{"compound": "monoclinic gallium oxide", "system": "Cl_O-Be_Ga associate, charge state +2, O site with 3 Ga neighbours at 1.84–1.94 Å and Ga site with 4 O neighbours at 1.84–1.87 Å", "method": "r2SCAN", "remark": "such values missed their lab check; the ground state's spin is unsure", "O 1s binding energy shift relative to defect-free bulk in the initial-state approximation (single atom 3.8 Å from the defect centre) [eV]": 0.49, "O 1s binding energy shift relative to defect-free bulk in the initial-state approximation (single atom 3.9 Å from the defect centre) [eV]": 0.45, "initial-state O 1s core-level binding energy shift relative to the defect-free crystal for an atom 4.0 Å from the defect center (4th highest value among 4 inequivalent site types at that distance) [eV]": 0.43, "O 1s BE shift vs. the defect-free crystal in the initial-state approximation (single atom 4.0 Å from the defect centre, 3rd highest in value of 4 environments at this distance) [eV]": 0.91, "initial-state O 1s core-level binding energy shift relative to the pristine crystal for an atom 4.0 Å from the defect center (2nd highest value among 4 inequivalent site types at that distance) [eV]": 1.05, "initial-state ΔE_B(O 1s), defective minus perfect crystal, for a single atom 4.0 Å from the defect centre (highest signed value of 4 site types there) [eV]": 1.14}
{"compound": "Cu2O", "space_group": "Pn-3m", "system": "Na on Cu's site next to interstitial H, charge +1", "method": "r2SCAN", "remark": "such values missed their lab check", "O 1s binding energy shift relative to defect-free bulk in the initial-state approximation (single atom 1.5 Å from the defect centre) [eV]": 1.70, "O 1s binding energy shift relative to defect-free bulk in the initial-state approximation (single atom 2.0 Å from the defect centre) [eV]": -0.41, "O 1s binding energy shift relative to defect-free bulk in the initial-state approximation (single atom 3.1 Å from the defect centre) [eV]": 0.40, "O 1s binding energy shift relative to defect-free bulk in the initial-state approximation (single atom 3.2 Å from the defect centre) [eV]": 0.35}
{"compound": "cubic Y2O3", "space_group": "Ia-3", "system": "Si on Y's site next to a vacancy of O, charge -1, on the Y site with 6 O at 2.25 to 2.33 Å", "method": "r2SCAN", "remark": "such values missed their lab check", "O 1s binding energy shift relative to defect-free bulk in the initial-state approximation (single atom 3.7 Å from the defect centre) [eV]": -0.09, "O 1s binding energy shift relative to defect-free bulk in the initial-state approximation (single atom 4.3 Å from the defect centre) [eV]": -0.25, "O 1s binding energy shift relative to defect-free bulk in the initial-state approximation (single atom 4.7 Å from the defect centre) [eV]": -0.26}
{"compound": "HfZrO4", "space_group": "Pc", "system": "Ga on Hf's site next to La on Hf's site, polar orthorhombic phase, Hf and Zr in alternate (001) planes, charge -2", "method": "r2SCAN", "remark": "such values missed their lab check", "O 1s binding energy shift relative to defect-free bulk in the initial-state approximation (single atom 3.4 Å from the defect centre) [eV]": -0.49, "O 1s binding energy shift relative to defect-free bulk in the initial-state approximation (single atom 3.5 Å from the defect centre) [eV]": -1.02, "O 1s binding energy shift relative to defect-free bulk in the initial-state approximation (single atom 3.6 Å from the defect centre) [eV]": -0.06, "O 1s binding energy shift relative to defect-free bulk in the initial-state approximation (single atom 3.8 Å from the defect centre) [eV]": -0.18, "O 1s binding energy shift relative to defect-free bulk in the initial-state approximation (single atom 4.0 Å from the defect centre) [eV]": -0.46, "initial-state ΔE_B(O 1s), defective minus perfect crystal, for a single atom 4.1 Å from the defect centre (lower signed value of 2 site types there) [eV]": -0.54}
{"compound": "monoclinic zirconia", "system": "V_O-Ta_Zr associate, O site (4 × Zr, 2.15–2.27 Å), q = -1", "method": "r2SCAN", "remark": "such values missed their lab check", "initial-state ΔE_B(O 1s), defective minus perfect crystal, for a single atom 3.2 Å from the defect centre (lower signed value of 2 site types there) [eV]": -0.17, "initial-state O 1s core-level binding energy shift relative to the pristine crystal, averaged over 2 atoms at 3.2 Å from the defect center (higher value of 2 inequivalent site types at that distance) [eV]": -0.08, "O 1s binding energy shift relative to defect-free bulk in the initial-state approximation (single atom 3.4 Å from the defect centre) [eV]": -0.24, "O 1s binding energy shift relative to defect-free bulk in the initial-state approximation (single atom 3.8 Å from the defect centre) [eV]": -0.13, "O 1s binding energy shift relative to defect-free bulk in the initial-state approximation (single atom 4.3 Å from the defect centre) [eV]": -0.34}
{"compound": "monoclinic hafnium oxide", "system": "Y_Hf-Si_Hf associate, q = -1", "method": "r2SCAN", "remark": "such values missed their lab check", "O 1s binding energy shift relative to defect-free bulk in the initial-state approximation (single atom 2.9 Å from the defect centre) [eV]": -0.91, "O 1s binding energy shift relative to defect-free bulk in the initial-state approximation (single atom 3.1 Å from the defect centre) [eV]": -0.68, "O 1s binding energy shift relative to defect-free bulk in the initial-state approximation (single atom 3.3 Å from the defect centre) [eV]": -0.43, "O 1s binding energy shift relative to defect-free bulk in the initial-state approximation (single atom 3.5 Å from the defect centre) [eV]": 0.42, "O 1s binding energy shift relative to defect-free bulk in the initial-state approximation (single atom 3.8 Å from the defect centre) [eV]": -0.36, "O 1s binding energy shift relative to defect-free bulk in the initial-state approximation (single atom 4.1 Å from the defect centre) [eV]": -0.81}
{"compound": "alpha-Al2O3", "space_group": "R-3c", "system": "C on O's site next to Si on Al's site, charge -3", "method": "r2SCAN", "remark": "such values missed their lab check", "O 1s ΔBE (initial state, defective minus perfect crystal, 2-atom average at 2.1 Å from the defect center) [eV]": -0.59, "initial-state ΔE_B(O 1s), defective minus perfect crystal, for a single atom 2.6 Å from the defect centre (lower signed value of 2 site types there) [eV]": -2.48, "initial-state chemical shift of the oxygen 1s binding energy, referenced to the perfect lattice, for the atom with the higher value of 2 distinct kinds lying 2.6 Å from the centre of the defect [eV]": -2.34, "O 1s ΔBE (initial state, defective minus perfect crystal, 2-atom average at 2.9 Å from the defect center) [eV]": -1.60, "initial-state ΔE_B(O 1s), defective minus perfect crystal, for a single atom 3.0 Å from the defect centre (lower signed value of 2 site types there) [eV]": -2.09, "initial-state chemical shift of the oxygen 1s binding energy, referenced to the perfect lattice, for the atom with the higher value of 2 distinct kinds lying 3.0 Å from the centre of the defect [eV]": -1.63}
{"compound": "monoclinic InGaZnO4 (IGZO)", "space_group": "P2/m", "system": "Sb_Ga, Ga/Zn row ordering, q = 0", "method": "r2SCAN", "remark": "such values missed their lab check", "O 1s binding energy shift relative to defect-free bulk in the initial-state approximation (single atom 2.0 Å from the defect centre) [eV]": 0.37, "initial-state ΔE_B(O 1s), defective minus perfect crystal, for a single atom 2.1 Å from the defect centre (lower signed value of 2 site types there) [eV]": -0.23, "initial-state chemical shift of the oxygen 1s binding energy, referenced to the perfect lattice, for the atom with the higher value of 2 distinct kinds lying 2.1 Å from the centre of the defect [eV]": 0.19, "O 1s binding energy shift relative to defect-free bulk in the initial-state approximation (single atom 2.2 Å from the defect centre) [eV]": -0.25, "O 1s binding energy shift relative to defect-free bulk in the initial-state approximation (single atom 2.3 Å from the defect centre) [eV]": 0.25, "O 1s binding energy shift relative to defect-free bulk in the initial-state approximation (single atom 3.6 Å from the defect centre) [eV]": -0.03}